Relaxed structures from a DFT study of Hf on Ge's site next to N on O's site in GeO2 (P3121)

They can include metastable forms and reference structures, such as a clean host or a free molecule. Learned potentials proposed many of the starting structures, and made any amorphous part.

A periodic cell (Ge41HfNO83, charge +1, net moment 2 μB), relaxed in HSE06:
126
Lattice="-2.533 4.3873 -11.3955 12.6649 -4.3873 0 -10.1319 -8.7745 0" pbc="T T T"
Ge -1.102 -2.068 -11.39
Ge -6.203 -2.025 -11.385
Ge 3.897 -2.029 -11.384
O -9.226 -4.93 -10.854
O -4.318 -4.785 -10.884
O -6.845 -0.486 -10.89
O 0.822 -4.971 -10.772
O -1.718 -0.553 -10.8
O 3.297 -0.496 -10.844
Hf -2.978 2.805 -10.752
O 8.377 -0.185 -10.606
O 1.177 -7.77 -10.249
O 1.279 1.237 -10.088
O -3.937 -7.351 -10.002
O -1.199 -3.158 -10.036
O -6.288 -3.06 -9.986
O 3.806 -3.136 -10.044
O -3.576 1.21 -9.872
Ge -10.295 -4.461 -9.584
Ge -5.292 -4.397 -9.488
Ge -0.196 -4.449 -9.46
Ge 4.848 -4.423 -9.516
Ge 2.31 -0.033 -9.487
Ge -2.679 -0.192 -9.398
Ge 7.208 0.172 -9.369
O -1.337 2.982 -9.149
O -6.349 -5.678 -8.973
O 3.849 -5.739 -8.965
O 6.275 -1.239 -8.958
O -1.258 -5.713 -8.919
O -3.723 -1.459 -8.889
O 1.291 -1.328 -8.943
O -9.486 -3.938 -8.155
O 5.868 -3.925 -8.195
O -4.302 -4.035 -8.094
O 0.792 -3.963 -8.112
O -1.643 0.331 -8.081
O 3.286 0.478 -8.138
O -1.973 -8.224 -7.956
Ge -6.233 -6.758 -7.609
Ge 3.889 -6.814 -7.599
Ge 1.388 -2.417 -7.584
Ge 6.433 -2.378 -7.642
Ge -1.177 1.935 -7.642
Ge -1.22 -6.724 -7.502
Ge -3.686 -2.524 -7.505
O 0.485 1.916 -7.183
O 8.086 -2.566 -7.13
O -4.605 -6.989 -7.039
O 0.423 -7.03 -7.027
O -7.172 -2.74 -7.009
O 3.025 -2.634 -7.046
O -2.063 -2.738 -6.928
O 10.581 -1.72 -6.362
O 2.982 -6.163 -6.269
O -7.132 -6.111 -6.26
O 0.475 -1.766 -6.252
O -2.087 -6.036 -6.165
O -4.627 -1.831 -6.219
O 5.586 -1.811 -6.238
Ge -8.773 -6.34 -5.753
Ge 8.957 -1.958 -5.751
Ge -3.726 -6.354 -5.671
Ge 1.357 -6.383 -5.704
Ge 6.4 -6.438 -5.682
Ge 3.944 -1.994 -5.711
Ge -1.13 -2.016 -5.643
O -1.739 -9.205 -5.158
O 3.266 -9.22 -5.169
O 5.787 -4.884 -5.212
O 0.756 -4.836 -5.184
O -1.747 -0.461 -5.163
O 3.423 -0.402 -5.239
O -4.349 -4.828 -5.125
O -8.866 -7.509 -4.463
O 8.892 -3.073 -4.413
O -3.786 -7.46 -4.327
O 1.283 -7.438 -4.322
O -6.317 -3.062 -4.26
O 3.848 -3.07 -4.339
O -1.157 -3.022 -4.213
Ge 2.376 0.039 -3.922
Ge -2.742 -8.747 -3.803
Ge 2.294 -8.749 -3.799
Ge -0.143 -4.371 -3.769
Ge 4.872 -4.377 -3.816
Ge 9.919 -4.342 -3.831
Ge -5.274 -4.349 -3.734
O 1.472 -1.374 -3.47
O 1.24 -10.031 -3.276
O 8.917 -5.649 -3.263
O 6.377 -1.277 -3.265
O 3.841 -5.656 -3.243
O -6.295 -5.625 -3.154
O -1.195 -5.621 -3.186
O -6.843 -8.285 -2.508
O -1.744 -8.282 -2.455
O 3.31 -8.308 -2.456
O 0.914 -3.92 -2.456
O 5.943 -3.936 -2.511
O -4.189 -3.88 -2.433
O 10.873 -3.882 -2.448
Ge 1.655 -2.393 -2.077
Ge 1.33 -11.109 -1.912
Ge -6.199 -6.802 -1.877
Ge -1.124 -6.768 -1.877
Ge 3.942 -6.78 -1.918
Ge 6.524 -2.401 -1.943
Ge -3.697 -2.311 -1.886
O 3.268 -2.669 -1.487
O 2.984 -11.361 -1.436
O 5.573 -7.041 -1.37
O 8.17 -2.597 -1.414
O -4.572 -7.074 -1.331
O 0.504 -7.052 -1.342
N -1.993 -2.283 -1.019
O 0.838 -1.615 -0.767
O 0.487 -10.507 -0.51
O -7.116 -6.276 -0.488
O 3.057 -6.193 -0.536
O -2.042 -6.137 -0.533
O 8.061 -6.122 -0.528
O 5.692 -1.828 -0.517
Ge 3.886 -10.86 -0.043
Ge -1.169 -10.713 -0.007
Ge 4.045 -2.075 -0.042

A periodic cell (Ge41HfNO83, net moment 1 μB), relaxed in HSE06:
126
Lattice="-2.533 4.3873 -11.3955 12.6649 -4.3873 0 -10.1319 -8.7745 0" pbc="T T T"
Ge -3.71 -6.337 -11.384
Ge -1.143 -2.018 -11.366
Hf -3.511 2.53 -11.313
O -9.288 -4.88 -10.859
O -4.32 -4.791 -10.873
O -6.848 -0.466 -10.865
O 3.315 -0.467 -10.863
O 0.777 -4.901 -10.826
O -1.754 -0.502 -10.784
O 8.374 -0.201 -10.689
O 1.277 -7.568 -10.076
O 1.307 1.281 -10.059
O -3.897 -7.357 -9.976
O -6.322 -3.072 -10.019
O -1.215 -3.111 -10.012
O 3.809 -3.089 -10.048
O -3.698 1.217 -9.919
Ge -10.326 -4.443 -9.53
Ge -5.305 -4.38 -9.492
Ge -0.198 -4.408 -9.472
Ge 4.837 -4.379 -9.505
Ge 2.332 -0.008 -9.502
Ge -2.719 -0.099 -9.385
Ge 7.29 0.163 -9.395
O -6.34 -5.67 -8.958
O 3.803 -5.668 -8.956
O 1.31 -1.305 -8.962
O 6.353 -1.244 -8.962
O -1.236 3.021 -9.013
O -1.242 -5.68 -8.916
O -3.745 -1.398 -8.883
O -9.389 -3.933 -8.154
O 5.858 -3.895 -8.178
O -4.312 -3.989 -8.11
O 0.802 -3.932 -8.127
O -1.701 0.395 -8.059
O 3.314 0.473 -8.145
O -1.915 -8.214 -7.977
Ge -6.22 -6.761 -7.604
Ge 3.891 -6.782 -7.62
Ge 1.399 -2.386 -7.599
Ge 6.469 -2.363 -7.629
Ge -1.14 1.976 -7.603
Ge -1.187 -6.709 -7.512
Ge -3.689 -2.479 -7.52
O -7.134 -2.622 -7.097
O 3.032 -2.616 -7.051
O 8.1 -2.601 -7.074
O 0.503 1.796 -7.078
O -4.59 -7.001 -7.047
O 0.448 -7.004 -7.012
O -2.059 -2.703 -6.966
O 0.489 -10.515 -6.273
O 0.481 -1.737 -6.27
O 3.009 -6.176 -6.245
O -7.115 -6.131 -6.244
O -2.079 -6.034 -6.179
O -4.612 -1.832 -6.195
O 5.589 -1.771 -6.25
Ge -8.745 -6.381 -5.701
Ge -3.714 -6.36 -5.681
Ge 1.382 -6.389 -5.675
Ge 6.396 -6.416 -5.706
Ge -1.125 -2.006 -5.668
Ge 3.954 -1.986 -5.714
Ge 8.991 -1.982 -5.709
O 5.818 -4.869 -5.171
O 3.407 -0.414 -5.206
O 3.296 -9.251 -5.135
O -1.731 -9.225 -5.14
O -4.376 -4.847 -5.148
O 0.792 -4.848 -5.138
O -1.749 -0.472 -5.133
O -8.831 -7.51 -4.376
O -6.447 -3.137 -4.374
O 8.904 -3.081 -4.358
O -3.773 -7.469 -4.338
O 1.285 -7.484 -4.323
O -1.157 -3.051 -4.278
O 3.856 -3.067 -4.349
Ge 2.379 0.002 -3.864
Ge -2.739 -8.757 -3.798
Ge 2.301 -8.785 -3.783
Ge -5.408 -4.412 -3.814
Ge -0.154 -4.369 -3.75
Ge 4.862 -4.375 -3.8
Ge 9.893 -4.396 -3.8
O 1.446 -1.39 -3.412
O -6.386 -5.744 -3.276
O 8.841 -5.684 -3.3
O 6.372 -1.28 -3.256
O 1.275 -10.085 -3.248
O -1.194 -5.652 -3.216
O 3.815 -5.647 -3.243
O 5.898 -3.921 -2.473
O -6.832 -8.341 -2.448
O -1.758 -8.284 -2.439
O 3.285 -8.299 -2.432
O -4.471 -3.925 -2.442
O 0.911 -3.938 -2.438
O 10.864 -3.939 -2.413
Ge -3.734 -2.422 -1.959
Ge 1.611 -2.402 -2.005
Ge 1.338 -11.163 -1.88
Ge -6.237 -6.803 -1.899
Ge -1.148 -6.759 -1.874
Ge 3.898 -6.759 -1.904
Ge 6.491 -2.386 -1.914
O 2.975 -11.422 -1.353
O -4.6 -7.02 -1.357
O 5.526 -7.016 -1.364
N -2.035 -2.714 -1.45
O 3.237 -2.664 -1.446
O 8.13 -2.607 -1.377
O 0.474 -7.029 -1.314
O 0.782 -1.656 -0.686
O 8.061 -6.16 -0.579
O -4.481 -10.546 -0.513
O 0.467 -10.51 -0.519
O -7.138 -6.191 -0.541
O -2.071 -6.134 -0.536
O 3.011 -6.145 -0.536
Ge 3.894 -10.821 -0.001
Ge -3.703 -6.391 0.001
Ge 6.44 -6.394 -0.018
Ge 4.005 -2.019 -0.015

A periodic cell (Ge41HfNO83, charge -1), relaxed in HSE06:
126
Lattice="-2.533 4.3873 -11.3955 12.6649 -4.3873 0 -10.1319 -8.7745 0" pbc="T T T"
Ge -3.699 -6.366 -11.35
Ge 1.352 -6.434 -11.392
Ge -6.237 -1.997 -11.39
Ge -1.154 -2.002 -11.355
O -9.291 -4.877 -10.874
O -4.347 -4.8 -10.899
O -6.859 -0.465 -10.865
O 3.304 -0.463 -10.868
N 8.411 -0.148 -10.881
O 0.773 -4.896 -10.827
O -1.771 -0.488 -10.785
O 3.803 -3.087 -10.056
O 1.298 1.285 -10.069
O 1.324 -7.523 -10.037
O -6.324 -3.068 -10.018
O -1.214 -3.104 -10.009
O -3.891 -7.317 -9.914
O -3.734 1.258 -9.898
Ge -10.318 -4.442 -9.534
Ge -5.305 -4.388 -9.509
Ge -0.203 -4.41 -9.471
Ge 4.843 -4.363 -9.497
Ge 2.326 0.002 -9.507
Ge 7.375 0.129 -9.53
Ge -2.757 -0.048 -9.402
O -6.355 -5.658 -8.951
O 1.307 -1.298 -8.966
O 6.31 -1.194 -8.971
O -1.203 3.023 -9
O -1.244 -5.675 -8.91
O 3.811 -5.652 -8.943
O -3.749 -1.384 -8.902
O -9.352 -3.941 -8.168
O 5.857 -3.867 -8.176
O -4.313 -3.984 -8.128
O 0.81 -3.927 -8.135
O -1.709 0.398 -8.07
O 3.292 0.484 -8.141
O -1.958 -8.237 -7.988
Ge 6.474 -2.311 -7.67
Ge -6.222 -6.756 -7.604
Ge 3.897 -6.784 -7.623
Ge 1.398 -2.381 -7.605
Ge -1.143 1.971 -7.604
Ge -1.208 -6.758 -7.54
Ge -3.689 -2.47 -7.55
O -7.128 -2.616 -7.091
O 3.031 -2.604 -7.055
O 8.095 -2.586 -7.088
O 0.495 1.772 -7.059
O -4.607 -7.003 -7.027
O 0.437 -7.025 -7.025
O -2.061 -2.71 -6.994
O 0.489 -10.514 -6.273
O 5.603 -1.773 -6.251
O 0.473 -1.739 -6.277
O 3 -6.2 -6.249
O -7.124 -6.123 -6.248
O -2.07 -6.054 -6.189
O -4.603 -1.832 -6.21
Ge -8.749 -6.384 -5.697
Ge -3.703 -6.368 -5.685
Ge 1.368 -6.418 -5.69
Ge 6.411 -6.412 -5.706
Ge -1.139 -2.014 -5.688
Ge 3.97 -1.98 -5.725
Ge 8.983 -1.971 -5.729
O 5.824 -4.872 -5.165
O -1.779 -0.488 -5.162
O 3.419 -0.411 -5.21
O 3.291 -9.257 -5.126
O -1.723 -9.214 -5.138
O 0.798 -4.869 -5.145
O -4.356 -4.849 -5.15
O -8.817 -7.511 -4.369
O -6.424 -3.136 -4.375
O 3.862 -3.067 -4.364
O 8.883 -3.078 -4.386
O -3.769 -7.469 -4.333
O 1.275 -7.502 -4.328
O -1.17 -3.076 -4.312
Ge 2.388 -0.005 -3.867
Ge -2.734 -8.758 -3.797
Ge 2.288 -8.803 -3.772
Ge -5.378 -4.405 -3.814
Ge -0.157 -4.377 -3.771
Ge 4.866 -4.369 -3.799
Ge 9.875 -4.389 -3.823
O 1.466 -1.405 -3.434
O -6.366 -5.729 -3.27
O 8.8 -5.658 -3.319
O 1.284 -10.106 -3.233
O -1.203 -5.65 -3.216
O 3.813 -5.637 -3.242
O 6.385 -1.284 -3.247
O -6.819 -8.337 -2.456
O -4.421 -3.911 -2.459
O 5.896 -3.917 -2.47
O 10.878 -3.932 -2.474
O -1.754 -8.28 -2.44
O 3.28 -8.287 -2.435
O 0.881 -3.929 -2.446
Ge -3.737 -2.384 -1.971
Ge 1.591 -2.395 -2
Ge -6.238 -6.797 -1.898
Ge -1.149 -6.756 -1.873
Ge 3.886 -6.75 -1.901
Ge 6.505 -2.39 -1.901
Ge 1.321 -11.189 -1.848
O 3.229 -2.674 -1.462
O -2.123 -2.631 -1.48
O 2.977 -11.408 -1.355
O -4.602 -7.014 -1.352
O 5.514 -7.01 -1.362
O 8.131 -2.629 -1.354
O 0.475 -7.012 -1.313
O 0.784 -1.644 -0.694
O 0.436 -10.424 -0.561
O -7.148 -6.184 -0.55
O 8.046 -6.147 -0.597
O -4.493 -10.546 -0.518
O -2.073 -6.133 -0.535
O 2.999 -6.132 -0.535
Ge 6.438 -6.387 -0.02
Ge 3.988 -2.021 -0.032
Hf -1.053 -1.865 -0.011

A periodic cell (Ge41HfNO83, charge +1, net moment 2 μB), relaxed in DD-r2SCAN (33.9% exact exchange):
126
Lattice="-2.4979 4.3265 -11.2657 12.4895 -4.3265 0 -9.9916 -8.653 0" pbc="T T T"
Ge -6.119 -1.972 -11.257
Ge -1.086 -2.011 -11.262
Ge 3.846 -1.976 -11.262
O -4.28 -4.686 -10.769
O -6.775 -0.452 -10.779
O -9.086 -4.835 -10.736
O -1.712 -0.513 -10.69
O 3.235 -0.462 -10.736
O 0.792 -4.898 -10.649
Hf -2.926 2.826 -10.627
O 8.211 -0.146 -10.532
O 1.138 -7.679 -10.145
O 1.239 1.242 -9.974
O -3.908 -7.209 -9.879
O -1.197 -3.089 -9.92
O 3.733 -3.063 -9.927
O -6.223 -2.988 -9.865
O -3.554 1.239 -9.763
Ge -10.148 -4.395 -9.472
Ge -0.222 -4.381 -9.354
Ge -5.246 -4.322 -9.381
Ge 4.752 -4.349 -9.412
Ge 2.252 -0.026 -9.387
Ge -2.676 -0.161 -9.306
Ge 7.073 0.179 -9.279
O -1.31 2.941 -9.037
O 3.771 -5.659 -8.869
O -6.287 -5.596 -8.874
O 1.255 -1.32 -8.855
O 6.16 -1.223 -8.867
O -1.269 -5.639 -8.825
O -3.693 -1.432 -8.802
O -9.358 -3.882 -8.052
O 5.769 -3.875 -8.1
O -4.257 -3.978 -8.002
O 0.761 -3.917 -8.014
O -1.646 0.329 -7.993
O 3.222 0.466 -8.048
O -1.944 -8.132 -7.889
Ge 6.342 -2.346 -7.561
Ge -1.155 1.906 -7.551
Ge -6.15 -6.668 -7.526
Ge 3.84 -6.715 -7.509
Ge 1.367 -2.388 -7.502
Ge -1.207 -6.646 -7.425
Ge -3.633 -2.483 -7.429
O 7.983 -2.516 -7.06
O 0.492 1.884 -7.097
O -4.534 -6.888 -6.972
O 0.428 -6.92 -6.964
O 2.993 -2.59 -6.977
O -7.056 -2.684 -6.939
O -2.022 -2.685 -6.865
O 0.454 -10.336 -6.283
O 2.951 -6.063 -6.189
O -7.02 -6.018 -6.18
O 5.517 -1.769 -6.167
O 0.479 -1.726 -6.18
O -2.052 -5.962 -6.092
O -4.545 -1.79 -6.144
Ge -8.649 -6.227 -5.682
Ge 3.889 -1.942 -5.651
Ge 8.83 -1.9 -5.691
Ge 1.335 -6.266 -5.646
Ge 6.32 -6.322 -5.618
Ge -3.682 -6.248 -5.61
Ge -1.115 -1.96 -5.584
O 5.695 -4.787 -5.162
O 3.353 -0.371 -5.19
O 3.205 -9.062 -5.119
O -1.735 -9.043 -5.11
O -4.306 -4.737 -5.077
O 0.727 -4.738 -5.137
O -1.742 -0.424 -5.115
O -8.757 -7.373 -4.396
O 8.744 -2.999 -4.362
O -3.761 -7.333 -4.271
O 1.242 -7.306 -4.273
O 3.78 -3.001 -4.287
O -6.246 -2.995 -4.21
O -1.162 -2.952 -4.163
Ge 2.317 0.046 -3.877
Ge -2.73 -8.614 -3.761
Ge 2.235 -8.613 -3.76
Ge 4.785 -4.305 -3.776
Ge 9.75 -4.268 -3.794
Ge -5.223 -4.28 -3.692
Ge -0.167 -4.297 -3.731
O 1.431 -1.362 -3.438
O 1.201 -9.894 -3.251
O 3.771 -5.581 -3.216
O 8.768 -5.572 -3.238
O -1.198 -5.547 -3.162
O 6.274 -1.268 -3.236
O -6.224 -5.554 -3.123
O -6.76 -8.186 -2.475
O 5.852 -3.893 -2.48
O -1.738 -8.17 -2.421
O 3.242 -8.196 -2.424
O 0.883 -3.87 -2.424
O -4.144 -3.831 -2.403
O 10.698 -3.831 -2.419
Ge 1.638 -2.366 -2.057
Ge 1.302 -10.955 -1.895
Ge -6.113 -6.718 -1.857
Ge -1.11 -6.674 -1.857
Ge 3.889 -6.688 -1.9
Ge 6.441 -2.376 -1.925
Ge -3.639 -2.279 -1.87
O 3.244 -2.628 -1.486
O 2.941 -11.203 -1.431
O 5.508 -6.937 -1.366
O 8.075 -2.551 -1.407
O -4.497 -6.967 -1.324
O 0.508 -6.94 -1.336
N -1.932 -2.246 -1.048
O 0.87 -1.575 -0.746
O 0.487 -10.335 -0.503
O -7.014 -6.196 -0.476
O 3.027 -6.095 -0.526
O -2.004 -6.037 -0.521
O 7.965 -6.028 -0.519
O 5.633 -1.801 -0.507
Ge 3.825 -10.707 -0.046
Ge -1.154 -10.533 -0.008
Ge 3.997 -2.028 -0.048

A periodic cell (Ge41HfNO83, net moment 1 μB), relaxed in DD-r2SCAN (33.9% exact exchange):
126
Lattice="-2.4979 4.3265 -11.2657 12.4895 -4.3265 0 -9.9916 -8.653 0" pbc="T T T"
Ge -3.656 -6.232 -11.255
Ge -1.127 -1.968 -11.239
Hf -3.447 2.512 -11.177
O -4.275 -4.705 -10.755
O -6.772 -0.446 -10.752
O 3.261 -0.444 -10.751
O -9.161 -4.795 -10.741
O 0.752 -4.813 -10.711
O -1.758 -0.471 -10.674
O 8.238 -0.167 -10.586
O 1.246 -7.449 -9.962
O -3.862 -7.235 -9.857
O -6.255 -3.015 -9.9
O -1.213 -3.043 -9.891
O 3.74 -3.031 -9.93
O 1.27 1.274 -9.949
O -3.687 1.217 -9.781
Ge -10.202 -4.384 -9.428
Ge -5.257 -4.32 -9.385
Ge -0.22 -4.343 -9.367
Ge 4.746 -4.32 -9.398
Ge 2.278 -0.01 -9.403
Ge -2.716 -0.098 -9.281
Ge 7.164 0.162 -9.292
O -6.275 -5.606 -8.865
O 3.733 -5.607 -8.862
O 1.278 -1.306 -8.876
O 6.251 -1.242 -8.87
O -1.242 2.965 -8.928
O -1.245 -5.613 -8.825
O -3.712 -1.402 -8.792
O -9.28 -3.897 -8.054
O 5.76 -3.858 -8.08
O 3.249 0.45 -8.051
O -4.27 -3.955 -8.01
O 0.773 -3.893 -8.028
O -1.696 0.373 -7.967
O -1.897 -8.119 -7.889
Ge -6.138 -6.681 -7.52
Ge 3.836 -6.704 -7.534
Ge 1.382 -2.366 -7.517
Ge 6.383 -2.345 -7.545
Ge -1.129 1.936 -7.525
Ge -1.171 -6.63 -7.432
Ge -3.638 -2.463 -7.435
O -4.52 -6.907 -6.975
O -7.026 -2.592 -7.022
O 3.002 -2.58 -6.98
O 7.998 -2.569 -6.994
O 0.503 1.776 -7.014
O 0.453 -6.903 -6.943
O -2.018 -2.666 -6.895
O 0.492 -10.368 -6.2
O 2.978 -6.088 -6.168
O -7.009 -6.045 -6.169
O 0.487 -1.704 -6.199
O 5.524 -1.739 -6.178
O -2.043 -5.952 -6.108
O -4.538 -1.806 -6.12
Ge 3.902 -1.941 -5.653
Ge -8.63 -6.276 -5.642
Ge -3.666 -6.258 -5.62
Ge 1.362 -6.281 -5.613
Ge 6.308 -6.312 -5.644
Ge -1.106 -1.96 -5.607
Ge 8.868 -1.941 -5.642
O 3.34 -0.39 -5.156
O -1.721 -9.079 -5.088
O 3.232 -9.103 -5.086
O -4.334 -4.762 -5.101
O 0.764 -4.758 -5.088
O 5.721 -4.782 -5.125
O -1.741 -0.446 -5.085
O -8.734 -7.391 -4.327
O 1.248 -7.359 -4.269
O -3.739 -7.348 -4.283
O -6.372 -3.072 -4.315
O 3.789 -3.004 -4.295
O 8.766 -3.023 -4.298
O -1.154 -2.987 -4.224
Ge -2.724 -8.633 -3.755
Ge -5.355 -4.348 -3.772
Ge 4.775 -4.31 -3.759
Ge 9.737 -4.335 -3.755
Ge 2.317 0.005 -3.824
Ge 2.243 -8.659 -3.742
Ge -0.174 -4.302 -3.706
O 1.404 -1.382 -3.381
O 8.713 -5.627 -3.263
O 1.237 -9.957 -3.221
O -6.314 -5.678 -3.249
O -1.194 -5.585 -3.187
O 3.745 -5.579 -3.215
O 6.268 -1.278 -3.227
O -6.758 -8.239 -2.418
O -1.749 -8.183 -2.405
O 3.223 -8.195 -2.4
O -4.416 -3.891 -2.41
O 0.894 -3.899 -2.407
O 5.81 -3.885 -2.443
O 10.705 -3.899 -2.378
Ge 1.601 -2.383 -1.988
Ge 1.319 -11.017 -1.859
Ge -6.149 -6.721 -1.881
Ge -1.131 -6.675 -1.853
Ge 3.844 -6.674 -1.884
Ge -3.669 -2.411 -1.934
Ge 6.408 -2.368 -1.895
O -4.525 -6.928 -1.351
O 5.461 -6.917 -1.36
N -1.977 -2.701 -1.442
O 3.218 -2.625 -1.446
O 8.035 -2.571 -1.369
O 2.945 -11.258 -1.348
O 0.48 -6.928 -1.307
O 0.812 -1.631 -0.665
O 7.97 -6.083 -0.566
O -4.399 -10.401 -0.501
O 0.472 -10.354 -0.509
O -7.026 -6.1 -0.532
O 2.98 -6.051 -0.525
O -2.032 -6.049 -0.521
Ge 3.843 -10.653 -0.004
Ge -3.653 -6.291 -0.001
Ge 6.358 -6.294 -0.022
Ge 3.957 -1.977 -0.02

A periodic cell (Ge41HfNO83, charge -1), relaxed in DD-r2SCAN (33.9% exact exchange):
126
Lattice="-2.4979 4.3265 -11.2657 12.4895 -4.3265 0 -9.9916 -8.653 0" pbc="T T T"
Ge 1.342 -6.327 -11.262
Ge -6.146 -1.958 -11.258
Ge -3.636 -6.26 -11.218
Ge -1.132 -1.952 -11.224
O -9.159 -4.791 -10.752
O -4.296 -4.716 -10.777
O 3.257 -0.439 -10.754
N 8.284 -0.108 -10.776
O 0.755 -4.806 -10.709
O -1.768 -0.457 -10.671
O -6.777 -0.444 -10.746
O 1.267 1.277 -9.956
O 1.301 -7.401 -9.917
O -6.253 -3.014 -9.896
O -1.208 -3.039 -9.886
O 3.738 -3.028 -9.934
O -3.848 -7.197 -9.791
O -3.721 1.256 -9.765
Ge -10.189 -4.381 -9.427
Ge -5.253 -4.33 -9.399
Ge -0.218 -4.346 -9.363
Ge 4.758 -4.302 -9.386
Ge 2.279 -0.001 -9.404
Ge 7.256 0.131 -9.423
Ge -2.75 -0.047 -9.296
O -6.285 -5.597 -8.856
O 1.281 -1.3 -8.878
O 6.218 -1.192 -8.883
O -1.203 2.967 -8.91
O -1.239 -5.61 -8.817
O 3.747 -5.589 -8.843
O -3.715 -1.385 -8.81
O -9.236 -3.904 -8.064
O 5.766 -3.825 -8.075
O -4.267 -3.949 -8.027
O 0.786 -3.888 -8.032
O -1.705 0.378 -7.976
O 3.234 0.459 -8.044
O -1.93 -8.144 -7.897
Ge 6.395 -2.289 -7.585
Ge -6.134 -6.678 -7.518
Ge -1.185 -6.678 -7.456
Ge 3.848 -6.706 -7.532
Ge -3.633 -2.453 -7.465
Ge 1.387 -2.36 -7.52
Ge -1.126 1.932 -7.521
O -4.531 -6.91 -6.951
O -7.014 -2.584 -7.012
O 3.007 -2.568 -6.982
O 7.999 -2.55 -7.008
O 0.5 1.749 -6.99
O 0.447 -6.924 -6.95
O -2.014 -2.671 -6.927
O 0.499 -10.366 -6.195
O 2.974 -6.112 -6.167
O -7.013 -6.037 -6.171
O 0.484 -1.707 -6.204
O 5.542 -1.733 -6.181
O -2.029 -5.974 -6.115
O -4.522 -1.806 -6.133
Ge 3.924 -1.934 -5.662
Ge 8.865 -1.927 -5.658
Ge -8.628 -6.28 -5.635
Ge -3.649 -6.267 -5.62
Ge 1.354 -6.31 -5.62
Ge 6.33 -6.308 -5.64
Ge -1.117 -1.967 -5.629
O 3.356 -0.386 -5.157
O -1.707 -9.066 -5.083
O 3.231 -9.109 -5.074
O -4.307 -4.764 -5.101
O 0.778 -4.78 -5.087
O 5.734 -4.785 -5.114
O -1.768 -0.461 -5.116
O -8.713 -7.39 -4.316
O 1.242 -7.379 -4.269
O -3.73 -7.348 -4.273
O -6.342 -3.071 -4.312
O -1.168 -3.014 -4.263
O 3.806 -3.001 -4.307
O 8.749 -3.018 -4.324
Ge -5.319 -4.343 -3.769
Ge 4.786 -4.303 -3.755
Ge 9.724 -4.327 -3.779
Ge 2.332 -0.002 -3.823
Ge 2.237 -8.678 -3.727
Ge -2.712 -8.633 -3.75
Ge -0.176 -4.309 -3.724
O 1.427 -1.396 -3.397
O 8.675 -5.598 -3.283
O 1.254 -9.979 -3.2
O -6.287 -5.663 -3.24
O -1.2 -5.581 -3.183
O 3.748 -5.566 -3.209
O 6.29 -1.282 -3.213
O -6.739 -8.236 -2.422
O -1.739 -8.177 -2.402
O 3.224 -8.182 -2.4
O -4.359 -3.878 -2.426
O 0.857 -3.884 -2.407
O 5.814 -3.881 -2.436
O 10.726 -3.892 -2.444
Ge 1.582 -2.372 -1.978
Ge -6.144 -6.715 -1.876
Ge 3.838 -6.664 -1.878
Ge -3.666 -2.371 -1.947
Ge 6.428 -2.372 -1.877
Ge 1.308 -11.046 -1.821
Ge -1.127 -6.671 -1.848
O -2.058 -2.608 -1.48
O 3.21 -2.636 -1.457
O 5.456 -6.909 -1.355
O 2.952 -11.246 -1.345
O -4.521 -6.921 -1.343
O 0.487 -6.907 -1.305
O 8.042 -2.596 -1.34
O 0.815 -1.615 -0.667
O 7.962 -6.074 -0.58
O -4.409 -10.401 -0.504
O 0.449 -10.263 -0.548
O -7.029 -6.092 -0.538
O -2.028 -6.047 -0.517
O 2.975 -6.038 -0.52
Ge 6.362 -6.287 -0.022
Ge 3.943 -1.979 -0.034
Hf -1.024 -1.821 -0.005
